Q: What does RPBE at r²SCAN's lattice give for a La–C defect pair (La_Hf–C_O) in ordered Hf0.5Zr0.5O2 in Pc, monoclinic (polar orthorhombic phase, Hf and Zr in alternate (001) planes, charge +1, at a 4-fold site of O, C1 symmetry)?
A: The mean distance from C to 2 O neighbours (for the defect's C) is 1.500 Å.